ErNi2P2 (space group I4/mmm, No. 139) by r²SCAN => phonon-limited resistivity at 300 K 17.1 μΩ cm
MnTiO3 (space group R3c) by HSE06, on the structure from r2SCAN+U, of the electrons alone, at long wavelengths => birefringence 0.151, refractive index 2.279; vs expt.: MnTiO3 (pyrophanite): refractive index 2.48 (at 589 nm, anisotropic crystal); MnTiO3 (pyrophanite, R-3): size of the birefringence 0.27 (at 589 nm)
La9Ce3N13 (space group R3, No. 146) by HSE => theoretical band gap 1.87 eV
Tl2ZrTa2WO11 (space group C2/c) by r²SCAN => volume 12.8 Å³/atom
Cu2SiTe2Se (space group Cmc21, No. 36) by r²SCAN => volume 24.1 Å³/atom
Co2AlGe2 (space group P-3m1, No. 164) by r2SCAN+rVV10 => rise of the highest Raman-active line for 1% of linear compression 18.8 cm⁻¹
GaAl2C (space group P3m1, No. 156) by GGA-PBEsol => net moment 0.00 μB/atom
Ti2NbB6 (space group R-3m, No. 166) by phonons alone in r2SCAN, at 300 K => mean free path of electrons at 300 K in r2SCAN 18.3 nm
MnSiN2 (space group P41212, No. 92) by HSE => theoretical least direct gap 4.28 eV
Ba3Bi2 (space group Pnma, No. 62), temperature: 300, bands: hse06, carriers: holes, doping: 19 by AMSET without the carriers' screening of phonons (r2SCAN's bands fitted to HSE06's, with spin-orbit coupling) => mobility of holes at 300 K by AMSET 47 cm²/(V s), mobility of holes at 300 K by AMSET along the second-best axis 23 cm²/(V s), share of polar phonons in the pure crystal's scattering of holes at 300 K 98 %, rate at which polar phonons scatter holes in the pure crystal at 300 K 87.3 per ps, mobility with 10¹⁹ holes per cm³ at 300 K by AMSET 38 cm²/(V s), conductivity with 10¹⁹ holes per cm³ at 300 K by AMSET 61 S/cm
ilmenite-type ZnGeO3 by G0W0@r2SCAN (with r2SCAN's spin-orbit coupling added) => theoretical least direct gap by G0W0 with spin-orbit coupling 5.22 eV, theoretical excess of the least direct gap over the band gap by G0W0 with spin-orbit coupling 0.22 eV
VReS4 (space group Pbcm, No. 57), (001)-oriented surface by r2SCAN+rVV10 => ionization energy 5.62 eV
Sb2TeSe2 (space group R-3m, No. 166) by r2SCAN+rVV10 => density 6.07 g/cm³, energy above competing phases 47 meV/atom, cohesive energy 2.89 eV/atom
NaMgScWN4 (space group Pc) by r²SCAN => density 4.89 g/cm³, cohesive energy 5.35 eV/atom
LiAlO2 (space group Ia-3d, No. 230) by r²SCAN => static permittivity 4.7
MgIn8Pb2 (space group I4/mmm, No. 139) by GGA-PBEsol => volume 25.9 Å³/atom
AgBiSe2 (space group Fd-3m, No. 227), temperature: 300 by Boltzmann equation in r2SCAN+rVV10 => mean width of the phonons, as a share of their frequency, at 300 K by the Boltzmann equation in r2SCAN 11.69 %
Cs2FeO4 (space group Pnma, No. 62) by r²SCAN => energy of formation -1.58 eV/atom
rutile-type IrO2, (101)-oriented surface by r²SCAN => work function 5.33 eV
HfZrAlSi (space group Amm2, No. 38) by GGA-PBEsol => shear modulus 78 GPa, Young's modulus 196 GPa
ScC (space group P-6m2, No. 187) by GGA-PBEsol => density 3.85 g/cm³, states at Fermi level 0.32 per eV per atom; vs expt.: ScC (hexagonal): density 3.577 g/cm³ (X-ray)
LiCaCuSiS4 (space group I-4, No. 82), (001)-oriented surface by r²SCAN => surface energy 0.41 J/m2
Ra2HgSn (space group Fm-3m, No. 225) by HSE => theoretical least direct gap 0.80 eV
Po3Te2 (space group R-3m, No. 166), (01-15)-oriented surface by r2SCAN+rVV10 => surface energy 0.31 J/m2